First-principles data

B3LYP-D4/C-PCM with no outer waters predicts that [Sn(C₂H₄NO₂)(OH)₄]− in water (octahedral, singlet, ligand bound by 1 amine N and 1 carboxyl O; ligand, in any protonation state: glycinate) has a highest ν_harm of 3799 cm-1.